First-principles data

Compound, System, Method, Result
aqueous [Ca(C5H7O2)(H2O)5]⁺, "pentagonal bipyramidal, singlet, ligand bound by 2 carbonyl O; ligand, in any protonation state: acetylacetonate", ωB97M-V/SMD//B3LYP-D4 with no outer waters, IAO charge on Ca 1.76 e; intrinsic atomic orbital charge on the acetylacetonate ligand -0.90 e; ⟨q_IAO⟩ of the H₂O ligands 0.03 e; partial charge on the most positive H atom from intrinsic atomic orbital analysis 0.428 e
aqueous [Ca(H2O)9]²⁺, "tricapped trigonal prismatic, singlet", ωB97M-V/SMD//B3LYP-D4 with no outer waters, IAO charge on Ca 1.75 e; ⟨q_IAO⟩ of the H₂O ligands 0.03 e; partial charge on the most positive H atom from intrinsic atomic orbital analysis 0.421 e
[Ca(C6H4O2)(H2O)6] in water, "capped octahedral, singlet, ligand bound by 1 phenolic O; ligand, in any protonation state: catecholate", ωB97M-V/SMD//B3LYP-D4 with no outer waters, IAO charge on Ca 1.77 e; intrinsic atomic orbital charge on the catecholate ligand -1.59 e; ⟨q_IAO⟩ of the H₂O ligands -0.03 e; partial charge on the most positive H atom from intrinsic atomic orbital analysis 0.428 e